low-cristobalite SiO₂(101) (single-silanol coverage: 4.9 nm⁻²), band of the symmetric Al-C stretch of CH3 bonded to Al (mixed with the rock of CH3 bonded to Al; the higher in wavenumber of 2 such; one mode per cell) at the reacting site after the step O-SiMe3* + Al2Me6 → O-Al2Me5* + SiMe4 (earlier: SiMe3(NMe2) binds at O-H and loses NMe2 as HNMe2), 1.6 nm² surface cell by r2SCAN+rVV10 (remark: the product may have lower forms) -> mean length of the stretching bonds 1.964 Å, Cartesian force constant between the bond's two atoms (along the bond) 11.8 eV/Å², share of the named motion in the band 44 %